With transition-state theory on r2SCAN+rVV10, we obtain for MoO2Cl2 adsorbed on a full inhibitor layer of bis(dimethylamino)dimethylsilane (bound by SiMe2(NMe2)2 + H* → SiC4H12N* + C2H7N; 1.8 per nm²), less one molecule per cell, on amorphous Al2O3 with 7.2 OH per nm² (1.11 nm² cell, gas at 10 Pa) (remark: not checked against measurements; one patch of a glass that a learned potential made; the slab has a lower form; with estimated vibrations) a log10 of the equilibrium fractional coverage by the intact molecule at 400 °C, ignoring reactions of -2.9.

Calculations on MoOCl4 adsorbed on TiN(111) with a full monolayer of O at the next-layer N lattice sites and 1/3 ML H bonded to O (0.93 nm² supercell, gas pressure 10 Pa) with transition-state theory on optB88-vdW//r2SCAN+rVV10 (remark: not checked against measurements; includes a rearrangement of the surface) yield a log10 of the equilibrium fractional coverage by the intact molecule at 250 °C, ignoring reactions of 0.0.

Calculations on 3-hexyne adsorbed on clean Ru(0001) (1.01 nm² supercell, gas pressure 10 Pa) with transition-state theory on optB88-vdW//r2SCAN+rVV10 (remark: not checked against measurements) yield a log10 of the equilibrium fractional coverage by the intact molecule at 250 °C, ignoring reactions of 0.0.

With transition-state theory on optB88-vdW//r2SCAN+rVV10, we obtain for tetrakis(dimethylamido)hafnium adsorbed on a full inhibitor layer of (dimethylamino)trimethylsilane (bound by SiMe3(NMe2) + H* → SiC3H9* + C2H7N; 0.7 per nm²) on methylated amorphous SiO2 with 2.8 Si-CH3/nm² and 1.4 OH/nm² (model of SiOCH) (1.45 nm² supercell, gas pressure 10 Pa) (remark: not checked against measurements; one patch of a glass that a learned potential made; the slab may have a lower form; with estimated vibrations) a log10 of the equilibrium fractional coverage by the intact molecule at 250 °C, ignoring reactions of -4.9.

With transition-state theory on HSE06-D3(BJ)//r2SCAN+rVV10, we obtain for H2O adsorbed on a full inhibitor layer of (dimethylamino)trimethylsilane (bound by SiMe3(NMe2) + H* → SiC3H9* + C2H7N; 2.5 per nm²) on amorphous HfO2 surface bearing 6.7 OH groups per nm² (1.19 nm² supercell, gas pressure 10 Pa) (remark: r2SCAN+rVV10 missed its lab check on layers' densities and losses; one patch of a glass that a learned potential made) a log10 of the equilibrium fractional coverage by the intact molecule at 250 °C, ignoring reactions of -4.3.

Calculations on Mo(CO)6 adsorbed on a full inhibitor layer of ethanethiol (bound by EtSH → C2H5S* + ½ H2; 6.1 per nm²) on clean W(110) (1.48 nm² supercell, gas pressure 10 Pa) with transition-state theory on optB88-vdW//r2SCAN+rVV10 (remark: not checked against measurements; with estimated vibrations) yield a log10 of the equilibrium fractional coverage by the intact molecule at 250 °C, ignoring reactions of -9.1.

Calculations on tricarbonyl(trimethylenemethane)ruthenium adsorbed on a-Si3N4 (F: 4.3 nm⁻², NH: 4.3 nm⁻²) (1.16 nm² supercell, gas pressure 10 Pa) with transition-state theory on optB88-vdW//r2SCAN+rVV10 (remark: not checked against measurements; one patch of a glass that a learned potential made; the slab has a lower form) yield a log10 of the equilibrium fractional coverage by the intact molecule at 250 °C, ignoring reactions of -6.1.

Calculations on bis(cyclopentadienyl)dihydridomolybdenum adsorbed on a full inhibitor layer of acetylacetone (enol) (bound by Hacac → C5H7O2* + ½ H2; 3.3 per nm²), less one molecule per cell, on clean Mo(110) (1.54 nm² supercell, gas pressure 10 Pa) with transition-state theory on optB88-vdW//r2SCAN+rVV10 (remark: not checked against measurements; with estimated vibrations) yield a log10 of the equilibrium fractional coverage by the intact molecule at 250 °C, ignoring reactions of -5.0.

With transition-state theory on r2SCAN+rVV10, we obtain for tetrakis(dimethylamido)hafnium adsorbed on a full inhibitor layer of acetic acid (bound by AcOH → C2H3O2* + H*; 3.2 per nm²), less one molecule per cell, on clean C54-TiSi2(001) (1.57 nm² supercell, gas pressure 10 Pa) (remark: not checked against measurements; the slab has a lower form; with estimated vibrations) a log10 of the equilibrium fractional coverage by the intact molecule at 250 °C, ignoring reactions of -4.4.

With transition-state theory on rev-vdW-DF2//r2SCAN+rVV10, we obtain for MoCl5 adsorbed on a full inhibitor layer of 3-hexyne (bound by hexyne → C6H9* + ½ H2; 2.7 per nm²) on clean Cu(111) (1.48 nm² supercell, gas pressure 10 Pa) (remark: not checked against measurements; with estimated vibrations) a log10 of the equilibrium fractional coverage by the intact molecule at 400 °C, ignoring reactions of -2.9.

With transition-state theory on rev-vdW-DF2//r2SCAN+rVV10, we obtain for 3-hexyne adsorbed on clean Pt(111) (1.07 nm² supercell, gas pressure 10 Pa) (remark: this method missed its lab check on desorption; its electronic state is in doubt) a log10 of the equilibrium fractional coverage by the intact molecule at 250 °C, ignoring reactions of 0.0.